Simulation summary

When Br1 Cl2 Li1 Mg1 [P2_1/m, No. 11] is calculated with r2SCAN+rVV10, the mean Li Bader volume is 3.7 Å^3, the mean Mg Bader volume is 5.6 Å^3, the mean Br Bader volume is 35.7 Å^3 and the mean Cl Bader volume is 31.8 Å^3.
We ran r2SCAN+U on KCrO2 [P63/mmc] and found that its ΔE_hull is 0.0 meV/atom and its mass density is 4.27 g/cm^3.
We ran DFT (r2SCAN) on B2 Fe2 Ti1 [I4/mmm, No. 139] and found that its Js is 0.93 T and its spin polarization at the Fermi level is 14 %.
When Ba5 Ga4 Se10 [Fmm2, No. 42] is calculated with r2SCAN+rVV10, the bulk modulus B0 is 38 GPa.